Calculated properties

With r²SCAN+U, we obtain for Rb2MnU3O12 [No. 166] a magnitude of the Mn quadrupole coupling constant of 3.53 MHz and a highest ν_NQR(Mn) of 1.06 MHz. With r2SCAN meta-GGA, we obtain for Zr(C2O4)(OH)2 [No. 15] a magnitude of the H quadrupole coupling constant of 0.258 MHz, a highest ν_NQR(H) of 0.197 MHz, a principal EFG component Vzz at the C site of 3.64 ×10²¹ V/m² and an asymmetry parameter η of the C EFG tensor of 0.34. With r2SCAN meta-GGA, we obtain for Y6NiGa2 [No. 189] a magnitude of the Ga quadrupole coupling constant of 41.7 MHz and a highest ν_NQR(Ga) of 20.9 MHz. Calculations on SrPdAgSb2 [No. 119] with r²SCAN+rVV10 yield a magnitude of the Pd quadrupole coupling constant of 14.8 MHz, a highest ν_NQR(Pd) of 4.45 MHz, a principal EFG component Vzz at the Ag site of -1.49 ×10²¹ V/m², an asymmetry parameter η of the Ag EFG tensor of 0.00, a principal EFG component Vzz at the Sb site of 22.6 ×10²¹ V/m² and an asymmetry parameter η of the Sb EFG tensor of 0.03. With r2SCAN meta-GGA, we obtain for Ti6CrBi2 [P-62m] a magnitude of the Bi quadrupole coupling constant of 185 MHz and a highest ν_NQR(Bi) of 30.7 MHz. With r²SCAN+U, we obtain for Ca2Co2B2P4O16(OH)2·4H2O [P-1] a magnitude of the Co quadrupole coupling constant of 87.8 MHz, a highest ν_NQR(Co) of 17.4 MHz, a principal EFG component Vzz at the B site of -0.36 ×10²¹ V/m², an asymmetry parameter η of the B EFG tensor of 0.60, a magnitude of the B quadrupole coupling constant of 0.353 MHz and a highest ν_NQR(B) of 0.187 MHz. With r2SCAN meta-GGA, we obtain for Na2CoH5 [No. 123] a magnitude of the Co quadrupole coupling constant of 163 MHz and a highest ν_NQR(Co) of 34.9 MHz. With r²SCAN+U, we obtain for Sr2ZrWO6 [No. 2] a magnitude of the Zr quadrupole coupling constant of 10.3 MHz, a highest ν_NQR(Zr) of 3.09 MHz, a principal EFG component Vzz at the W site of -17.3 ×10²¹ V/m² and an asymmetry parameter η of the W EFG tensor of 0.08. With r2SCAN meta-GGA, we obtain for MgGa2GeO6 [C2/c] a magnitude of the Ga quadrupole coupling constant of 23.9 MHz, a highest ν_NQR(Ga) of 13.0 MHz, a principal EFG component Vzz at the Ge site of -8.49 ×10²¹ V/m², an asymmetry parameter η of the Ge EFG tensor of 0.19, a magnitude of the Ge quadrupole coupling constant of 40.2 MHz and a highest ν_NQR(Ge) of 6.68 MHz. With r²SCAN+U, we obtain for BiCoSeO6 [No. 163] a magnitude of the Co quadrupole coupling constant of 0.586 MHz, a highest ν_NQR(Co) of 0.126 MHz, a principal EFG component Vzz at the Se site of 2.61 ×10²¹ V/m², an asymmetry parameter η of the Se EFG tensor of 0.00, a principal EFG component Vzz at the O site of 13.1 ×10²¹ V/m² and an asymmetry parameter η of the O EFG tensor of 1. With r2SCAN meta-GGA, we obtain for Sc2Ti2O7 [C2/m] a magnitude of the Ti quadrupole coupling constant of 6.40 MHz and a highest ν_NQR(Ti) of 1.37 MHz. With r2SCAN meta-GGA, we obtain for Ni2PtAl [P4/mmm] a magnitude of the Al quadrupole coupling constant of 2.33 MHz and a highest ν_NQR(Al) of 0.699 MHz. With r2SCAN meta-GGA, we obtain for Sr3CaRhO6 [No. 167] a magnitude of the O quadrupole coupling constant of 5.79 MHz and a highest ν_NQR(O) of 1.73 MHz. Calculations on C28H40B2N8Ni [No. 2] with r²SCAN+rVV10 yield a magnitude of the B quadrupole coupling constant of 1.96 MHz and a highest ν_NQR(B) of 1.09 MHz. With r2SCAN meta-GGA, we obtain for Sc5ZrAl3 [No. 193] a magnitude of the Al quadrupole coupling constant of 2.95 MHz and a highest ν_NQR(Al) of 0.883 MHz. Calculations on ordered Cs0.5Rb0.5RuS2 [No. 8] with r²SCAN+rVV10 yield a magnitude of the Rb quadrupole coupling constant of 9.01 MHz, a highest ν_NQR(Rb) of 4.53 MHz, a principal EFG component Vzz at the Ru site of -14.0 ×10²¹ V/m², an asymmetry parameter η of the Ru EFG tensor of 0.02, a magnitude of the Ru quadrupole coupling constant of 156 MHz and a highest ν_NQR(Ru) of 46.8 MHz. With r2SCAN meta-GGA, we obtain for LaCuSnS3 [No. 62] a magnitude of the Cu quadrupole coupling constant of 10.8 MHz, a highest ν_NQR(Cu) of 5.38 MHz, a principal EFG component Vzz at the Sn site of -6.82 ×10²¹ V/m² and an asymmetry parameter η of the Sn EFG tensor of 0.98. With r2SCAN meta-GGA, we obtain for magnesium metaborate [No. 60] a magnitude of the B quadrupole coupling constant of 2.69 MHz and a highest ν_NQR(B) of 1.39 MHz. Calculations on BaPd4Ge [No. 12] with r2SCAN meta-GGA yield a magnitude of the Ge quadrupole coupling constant of 21.9 MHz and a highest ν_NQR(Ge) of 3.42 MHz. Calculations on Mg2NiRhP2 [No. 72] with r2SCAN meta-GGA yield a magnitude of the Ni quadrupole coupling constant of 8.66 MHz, a highest ν_NQR(Ni) of 4.87 MHz, a principal EFG component Vzz at the Rh site of -2.18 ×10²¹ V/m², an asymmetry parameter η of the Rh EFG tensor of 0.14, a principal EFG component Vzz at the P site of -4.16 ×10²¹ V/m² and an asymmetry parameter η of the P EFG tensor of 0.22. With r2SCAN meta-GGA, we obtain for Ba3BiRu2O9 [No. 15] a magnitude of the Ru quadrupole coupling constant of 108 MHz and a highest ν_NQR(Ru) of 32.4 MHz. Calculations on Rb4Mg3SnCl12 [No. 229] with r²SCAN+rVV10 yield a magnitude of the Mg quadrupole coupling constant of 5.55 MHz, a highest ν_NQR(Mg) of 1.66 MHz and a principal EFG component Vzz at the Sn site of 0.00 ×10²¹ V/m². With r2SCAN meta-GGA, we obtain for barium fluorozirconate [No. 166] a magnitude of the Zr quadrupole coupling constant of 28.0 MHz, a highest ν_NQR(Zr) of 8.40 MHz, a principal EFG component Vzz at the F site of -2.73 ×10²¹ V/m² and an asymmetry parameter η of the F EFG tensor of 0.64. Calculations on K2CuAuI6 [I4/mmm] with r²SCAN+rVV10 yield a magnitude of the Cu quadrupole coupling constant of 28.8 MHz and a highest ν_NQR(Cu) of 14.4 MHz. With r²SCAN+rVV10, we obtain for TlUO3Cl [No. 11] a magnitude of the Cl quadrupole coupling constant of 10.9 MHz and a highest ν_NQR(Cl) of 5.53 MHz. Calculations on Au2InSbSe4 [No. 1] with r²SCAN+rVV10 yield a magnitude of the Sb quadrupole coupling constant of 169 MHz and a highest ν_NQR(Sb) of 50.6 MHz. Calculations on barium fluorogermanate [No. 148] with r2SCAN meta-GGA yield a magnitude of the Ge quadrupole coupling constant of 5.41 MHz, a highest ν_NQR(Ge) of 0.902 MHz, a principal EFG component Vzz at the F site of 13.4 ×10²¹ V/m² and an asymmetry parameter η of the F EFG tensor of 0.26. With r²SCAN+rVV10, we obtain for K2Mg(CO3)2·4H2O [No. 14] a magnitude of the Mg quadrupole coupling constant of 2.52 MHz, a highest ν_NQR(Mg) of 0.723 MHz, a principal EFG component Vzz at the C site of 3.04 ×10²¹ V/m² and an asymmetry parameter η of the C EFG tensor of 0.09. Calculations on YFeNiSi2 [No. 119] with r2SCAN meta-GGA yield a magnitude of the Ni quadrupole coupling constant of 1.17 MHz, a highest ν_NQR(Ni) of 0.623 MHz, a principal EFG component Vzz at the Si site of 2.54 ×10²¹ V/m² and an asymmetry parameter η of the Si EFG tensor of 0.72. With r²SCAN+U+rVV10, we obtain for BaCoBr4 [No. 141] a magnitude of the Co quadrupole coupling constant of 17.3 MHz, a highest ν_NQR(Co) of 3.70 MHz, a principal EFG component Vzz at the Br site of 18.9 ×10²¹ V/m², an asymmetry parameter η of the Br EFG tensor of 0.40, a magnitude of the Br quadrupole coupling constant of 141 MHz and a highest ν_NQR(Br) of 72.2 MHz. Calculations on La2MgPt3Al4 [No. 115] with r2SCAN meta-GGA yield a magnitude of the Mg quadrupole coupling constant of 1.99 MHz and a highest ν_NQR(Mg) of 0.598 MHz. With r2SCAN meta-GGA, we obtain for Co3Al3Si4 [No. 229] a magnitude of the Al quadrupole coupling constant of 21.0 MHz, a highest ν_NQR(Al) of 6.31 MHz, a principal EFG component Vzz at the Si site of 2.44 ×10²¹ V/m² and an asymmetry parameter η of the Si EFG tensor of 0.00.